According to PBEsol, the neutral copper vacancy (7-fold site) in trigonal magnesium copper arsenide (MgCuAs) (P3m1, no. 156) (54 atoms/cell) (remark: doubtful: the average over energy may be far from the value at the Fermi level itself, and can even change the other way) has a density of states within about 0.4 eV of the Fermi energy of 0.097 states/eV per atom.
According to PET-OMat-S (machine-learned potential), monoclinic Sr2SbSnP (010) (P21/m, no. 11) (thickness t = 17.6 Å) has a surface energy σ of 0.51 J/m^2.
According to SevenNet-0+D3(BJ) (machine-learned potential), rhombohedral calcium bismuth sulfide (CaBi2S4) (R-3m, no. 166) has an elastic stiffness constant C44 of 19.14 GPa and a VRH Poisson's ratio of 0.310.
At the rev-vdW-DF2 level, a (0001) slab of hexagonal iridium zinc germanide (IrZn2Ge) (P63/mmc, no. 194) (thickness t = 4.1 Å) shows a density of states within about 0.2 eV of the Fermi energy of 0.254 states/eV per atom.
According to r²SCAN+D3(BJ), a neutral selenium-on-tellurium antisite (site 3 of 3) in triclinic Sb2SeTe2 (P-1, no. 2) (relative to the pure elements, supercell of 30 atoms) has a formation energy E_f of -0.28 eV.
At the PBEsol level, tetragonal ordered Sc0.75In0.25N (I4/mmm, no. 139) shows a heat of formation of -1.48 eV atom⁻¹.
According to r²SCAN+SOC, the (101) surface of Pd3ZnIn2 (P4/mmm) (12.0 Å film) (remark: doubtful: it includes the strain energy of another functional's geometry) has a surface energy σ of 1.31 J/m^2.
At the rMS-RPBEl level, cubic Fe-Pd compound Fe2Pd (Fd-3m, no. 227) shows a density of states within about 0.4 eV of the Fermi energy of 0.625 states/eV per atom, a spin polarization P close to the Fermi level of -29.78 % and a maximum local spin moment of 2.759 Bohr magnetons.
At the MACE-MPA-0 (machine-learned potential) level, orthorhombic Sr-Ca-Mg-Zn compound SrCa3MgZn3 (Fmmm, no. 69) shows a heat of formation of -0.17 eV atom⁻¹.
According to HSE06, a bismuth-for-tungsten substitution (site 1 of 4) in trigonal Nb2W2CN3 (P3m1, no. 156) (Bi doping level: 8.33%) has a density of states within about 0.4 eV of the Fermi energy of 0.217 states/eV per atom.
At the PBEsol level, a bromine-for-selenium substitution in a sheet of zirconium vanadium selenide (Zr2VSe6) (1 in every 24 substituted) shows a density of states within about 0.4 eV of the Fermi energy of 0.437 states/eV per atom, a spin polarization P close to the Fermi level of 69.10 % and a maximum local spin moment of 1.286 Bohr magnetons.
According to LDA, orthorhombic Nb-Mo-Ru compound Nb3MoRu2 (100) (Cmmm, no. 65) (thickness t = 8.9 Å) has a density of states within about 0.2 eV of the Fermi energy of 0.926 states/eV per atom.
At the optB88-vdW level, a gold-for-magnesium substitution in cubic ordered Mg0.25Hg0.75S (P-43m, no. 215) (1 in every 4 substituted) shows a theoretical E_LUMO − E_HOMO of 0.000 eV.
At the N12 level, a neutral titanium-on-indium antisite in tetragonal Mg-Ti-Pd-In compound MgTiPdIn (P4mm, no. 99) (relative to the pure elements, supercell of 32 atoms) (remark: doubtful: it includes the strain energy of another functional's geometry) shows a formation energy E_f of 0.26 eV.
At the HSE06 level, a lead-for-tin substitution in orthorhombic potassium tin iodide (KSn2I5) (Fmmm, no. 69) (1 in every 8 substituted) shows a substitution energy of -0.62 eV.
At the r2SCAN level, a (10-10) slab of hexagonal scandium nickel aluminum silicide (Sc3NiAl3Si2) (P-62m, no. 189) (thickness t = 22.7 Å) shows a surface energy σ of 1.43 J/m^2.
At the OFR2 level, a neutral nickel-on-copper antisite (next to 8 Al, 5 Cu and 1 Ni) in tetragonal Pt-Ni-Cu-Al compound PtNi2Cu3Al6 (P4mm, no. 99) (relative to the pure elements, supercell of 48 atoms) (remark: doubtful: it includes the strain energy of another functional's geometry) shows a formation energy E_f of -1.08 eV.
According to HSE06, a neutral gallium-on-indium antisite in tetragonal Ba-In-Ga compound BaIn4Ga3 (P4/mmm, no. 123) (relative to the pure elements, supercell of 32 atoms) (remark: doubtful: it includes the strain energy of another functional's geometry) has a formation energy E_f of 0.01 eV.
At the r2SCAN level, the neutral selenium vacancy (next to 6 Pb) in monoclinic Pb3Sn2S3Se2 (Cm, no. 8) (30 atoms/cell) shows a mean outward relaxation of the nearest neighbours around the defect of -0.199 Å and a largest atomic shift in the host crystal of 0.465 Å.
At the HSE06 level, orthorhombic Ta-Pt compound TaPt5 (Cmmm, no. 65) shows a theoretical energy gap of 0.00 eV.
According to PBEsol, cubic Cr-Pd-Rh compound Cr12PdRh3 (Fm-3, no. 202) has a density of states within about 0.4 eV of the Fermi energy of 1.403 states/eV per atom and a ΔH_mix relative to Cr3Rh (Pm-3n) and Cr3Pd (Pm-3n) of 0.977 meV atom⁻¹.
At the PET-OMat-S (machine-learned potential) level, In3Ga4AlAs8 (Pm) shows a cell volume per atom of 25.9 Å^3/atom.
At the HISS level, hexagonal potassium lead phosphide (KPbP) (P63mc, no. 186) shows a theoretical smallest valence-to-conduction band gap at the same k-point of 1.119 eV.
At the HSE06 level, tetragonal Mg-Zn compound Mg5Zn4 (100) (I4/mmm, no. 139) (thickness t = 13.1 Å) shows a work function Φ of 3.64 eV.